{"compound": "individual Au adatom on Cu(111) at +3% (tensile) in-plane biaxial strain", "method": "r2SCAN+rVV10", "nearest-neighbor Cu distance at the saddle point of the minimum-barrier hop [angstrom]": 2.44, "perpendicular height at the transition state for the most favourable hop, referenced to the clean surface's highest atom [angstrom]": 1.93, "q_Bader(TS), lowest-barrier hop [e]": -0.36, "Hirshfeld spin moment (absolute value) of the diffusing adatom at the top of the lowest hopping barrier [Bohr magnetons]": 0.00}